Si<sub>52</sub>N<sub>56</sub>H<sub>16</sub> model of Si-rich a-SiN:H with 13% hydrogen content, reaction Si-H + HCl → Si-Cl + H2 of one molecule with one Si-H bond, at one 1.49 Å bond picked as typical, with the attacked Si bonded to 1 H, 1 N and 2 Si, and the leaving H to 1 Si, before the molecule comes | r2SCAN+rVV10 (remark: the glass is a bond-switching model) | q<sub>Bader</sub>(attacked Si): 1.41 e | atoms-in-molecules (AIM) net charge of the leaving hydrogen: -0.66 e